Calculated properties

compound  space group  system  theory  remark  result
MoSi2  -  [1-10] step on the (110) surface, C11b structure, unreconstructed, one layer high, from the vicinal (2 2 -1) surface with terraces 15.6 Å wide, third lowest-energy edge termination in PBEsol at midway chemical potentials, whose least coordinated atom is Mo with 5 neighbours, with 1 fewer Si atom per period than the crystal and its terraces would have  r²SCAN+rVV10 on rescaled PBEsol geometries  this method missed its lab check; run without spin, though a magnetic state lies lower  step formation energy per period at chemical potentials midway between the elemental limits 1406 meV; ledge energy per unit length at the centre of the chemical potential window set by the pure elements 310.8 meV/Å; formation energy per step period at the chemical potential of elemental molybdenum 1039 meV; formation energy per step period at the chemical potential of elemental silicon 1773 meV
Ru  #194  [1-210]-oriented step edge, as found on vicinal surfaces inclined toward (10-10), on the (10-11) face, (40-43) vicinal slab, no reconstruction, step height 1 layer, terrace width 18.2 Å, short first interlayer spacing on the terrace, lowest-energy step-edge termination (PBEsol), minimum coordination number 8 at Ru  LDA on rescaled PBEsol geometries  the same calculation in r2SCAN+rVV10 missed its lab check; depends on the convention for the terraces' area, here their perpendicular projection  E_step per period along the step 308 meV; step line energy 115.1 meV/Å
Mo  #229  [1-11] step on the (110) surface, unreconstructed, monatomic step, from vicinal (5 4 -1), terrace width 11.5 Å  DFT-PBEsol  the same calculation in r2SCAN+rVV10 missed its lab check  E_step per period along the step 455 meV; step line energy 168.1 meV/Å
Ti  #194  close-packed steps, alternately of type A and type B, between (0001) terraces, non-reconstructed (01-19) vicinal with single-height steps separating terraces of width 11.3 Å, per-step average over the alternating pair  r²SCAN+rVV10 on rescaled PBEsol geometries  this method missed its lab check; run without spin, though a magnetic state lies lower  E_step per period along the step 226 meV; step line energy 77.1 meV/Å